r2SCAN on r2SCAN+rVV10 geometries gives a surface Al atom (bonded to 3 O, and to O of the adsorbate; 0.2 Å below the adsorbate-free surface's top heavy atom) beside adsorbed atomic O on bare amorphous Al2O3 (coverage 0.90 per nm²) (remark: one small patch, and a learned potential made the glass) a ground-state QTAIM charge of Al of 2.47 e and a q_Bader(Al) with the core hole (hole charge included) of 2.93 e.